compound & theory & remark & result \\
\hline
addition RuO4(g) + CH3OH(g) → RuO2(OHCH2O)(OH)(g) & r²SCAN-D4//ωB97X-D3(BJ) & not checked against measurements; spin-contaminated & Δ‡H at 298 K (singlet PES, referenced to separated reactants) 43.3 kJ/mol \\
gas-phase reaction WCp2H2 + HF → WCpH2F + CpH & r²SCAN-D4//PBE0-D3(BJ) & not checked against measurements; the barrier from the reactants' complex may be much higher & ΔH^‡ at 298 K for one step, referenced to isolated reactants 123.9 kJ/mol \\